Crystal, Symmetry, Case, Method, Remark, Result
Y2RuRh(111) surface, "Fm-3m, #225", -, r2SCAN, -, surface formation energy 1.69 J/m^2
Hg10GeTcSe4S8(101) surface, "P1, #1", -, r2SCAN+rVV10, perhaps lowered by a distortion, surface formation energy 0.30 J/m^2
Ag2HfI2Cl4, P-1, -, G0W0 with spin-orbit coupling, -, theoretical electronic band gap 3.89 eV
RbPtGa4Ge2, "P4/mmm, #123", -, r2SCAN+rVV10, -, shear modulus G 20 GPa; elastic modulus (E) 51 GPa
RbLiCuPO4, "P3_2, #145", -, r2SCAN, -, magnetic moment per atom 0.00 μB per atom
Tl2MoO6, "P2/c, #13", -, r2SCAN, -, theoretical density 8.31 g/cm3; decomposition energy ΔEd (compound minus competing phases) -4 meV per atom; cohesive energy per atom 4.35 eV per atom
Sc7IrMo8O32, "C2/m, #12", -, r2SCAN, -, ΔHf -2.63 eV per atom
WRh, "Pmma, #51", dilute solid solution of copper, r2SCAN, -, copper heat of solution 0.57 eV; Cu dissolution enthalpy under solute-saturated conditions 0.57 eV; relaxation volume of the Cu solute -2.8 Å^3; heat of solution at saturation minus that from the element 0.00 eV
Ta14InGa3SnC10, "P3m1, #156", -, r2SCAN, -, ΔHf -0.60 eV per atom
Ru2ZrGa, P4/mmm, -, r2SCAN, -, bulk modulus 206 GPa
NaYTe2(10-14) surface, "R-3m, #166", -, r2SCAN+rVV10, -, surface formation energy 0.45 J/m^2
BeMo2N4(11-22) surface, "P6_3/mmc, #194", -, r2SCAN, -, electron work function 5.82 eV